Calculated properties

crystal, symmetry, functional, remark, result
Mg2CdHgTe4, I-4, BEEF-vdW, -, elastic constant C13 27.02 GPa; elastic constant C33 42.34 GPa; elastic constant C44 17.19 GPa; Poisson's ratio (Hill average) 0.330; longitudinal speed of sound in a polycrystal 3.108 km/s; transverse speed of sound in a polycrystal 1.566 km/s
InAl4Sb5, I-4m2, DFT-HSE06, -, elastic constant C13 39.26 GPa; elastic constant C33 82.15 GPa; elastic constant C44 38.67 GPa; Poisson's ratio (Hill average) 0.260; Vickers hardness (empirical estimate) 4.633 GPa; longitudinal speed of sound in a polycrystal 4.565 km/s
Mo2RuNi, P4/mmm, DFT-PBEsol, -, elastic constant C13 215.3 GPa; elastic constant C33 435.3 GPa; elastic constant C44 172.9 GPa; Drude plasma energy (mean over directions) 6.444 eV; Drude plasma energy (in the basal plane) 6.395 eV; Drude plasma energy (along c) 6.542 eV
Sc2Se3, R-3m, rev-vdW-DF2, -, elastic constant C13 12.70 GPa; elastic constant C33 45.07 GPa; elastic constant C44 10.55 GPa; Poisson's ratio (Hill average) 0.252
AlPS4, I-4, rev-vdW-DF2, -, elastic constant C13 28.00 GPa; elastic constant C33 46.81 GPa; elastic constant C44 32.16 GPa; Poisson's ratio (Hill average) 0.237; longitudinal speed of sound in a polycrystal 4.757 km/s; transverse speed of sound in a polycrystal 2.794 km/s
MgZn7S5Se3, P3m1, DFT-PBEsol, -, elastic constant C13 41.86 GPa; elastic constant C33 130.5 GPa; elastic constant C44 23.33 GPa; Poisson's ratio (Hill average) 0.318; longitudinal speed of sound in a polycrystal 4.963 km/s; transverse speed of sound in a polycrystal 2.566 km/s
VMn3Ga2C2, P3m1, DFT-PBEsol, -, elastic constant C13 132.1 GPa; elastic constant C33 329.7 GPa; elastic constant C44 125.5 GPa; largest spin moment on one atom 1.954 μB; Poisson's ratio (Hill average) 0.258; longitudinal speed of sound in a polycrystal 6.870 km/s
NbIrCo2, P4/mmm, HSEsol, -, elastic constant C13 199.1 GPa; elastic constant C33 485.8 GPa; elastic constant C44 220.6 GPa; Poisson's ratio (Hill average) 0.248; longitudinal speed of sound in a polycrystal 6.453 km/s; transverse speed of sound in a polycrystal 3.734 km/s
SrInP, P3m1, DFT-PBEsol, -, elastic constant C13 27.29 GPa; elastic constant C33 57.87 GPa; elastic constant C44 28.96 GPa; Poisson's ratio (Hill average) 0.246; longitudinal speed of sound in a polycrystal 4.050 km/s; transverse speed of sound in a polycrystal 2.352 km/s
BaMnAs, P4/nmm, DFT-r2SCAN, doubtful: it relaxed to a cell whose proportions differ from the given one's by over 8%, elastic constant C13 11.18 GPa; elastic constant C33 26.66 GPa; elastic constant C44 6.64 GPa; largest spin moment on one atom 4.201 μB; Poisson's ratio (Hill average) 0.249
TaCuAl2, P4/mmm, DFT-PBEsol, -, elastic constant C13 98.66 GPa; elastic constant C33 258.5 GPa; elastic constant C44 101.6 GPa; Poisson's ratio (Hill average) 0.247; longitudinal speed of sound in a polycrystal 5.717 km/s; transverse speed of sound in a polycrystal 3.313 km/s
Na2BaS2, I4/mmm, DFT-PBEsol, -, elastic constant C13 20.19 GPa; elastic constant C33 83.81 GPa; elastic constant C44 8.16 GPa; longitudinal speed of sound in a polycrystal 4.173 km/s; transverse speed of sound in a polycrystal 2.119 km/s; elastic Debye temperature 245.1 K